First-principles data

compound	space group	functional	weighted hole mobility, the mobility times the density-of-states mass to the power 3/2 [cm²/(V s)]	hole mobility in the basal plane, where the crystal is tetragonal, trigonal or hexagonal [cm²/(V s)]
CuAl3Sb2Te2	P-4m2	PBEsol, with HSE06's band energies	120	380
ZnIn2SnO6	R3	PBEsol, with HSE06's band energies	110	2
Zr2N2Se	P63/mmc	PBEsol, with HSE06's band energies	84	180
MgSnP2	I-42d	PBEsol, with HSE06's band energies	74	120